Simulation summary

Ge₃N₂P₂ (Pm), ε_biax = +1% in the (001) plane / SevenNet-0 (machine-learned potential) / mean atomic volume 16.8 Å³/atom
TaCrC₂ (R3̄m) / DFT-LDA / mean atomic volume 9.4 Å³/atom